{"formula": "Pt2Cu3Al2", "sg": "R3m", "case": "(11-20) surface, 6.9 Å film", "xc": "r2SCAN meta-GGA", "mean distance to the nearest neighbour [Å]": 2.511, "distance between the film's outermost nuclei [Å]": 5.924, "shortest distance between two atoms [Å]": 2.423}
{"formula": "KNaLaNbO5", "sg": "P4/nmm", "case": "(100) surface, 5.8 Å film", "xc": "HSE06 hybrid DFT", "mean distance to the nearest neighbour [Å]": 2.079, "distance between the film's outermost nuclei [Å]": 4.707, "shortest distance between two atoms [Å]": 1.813}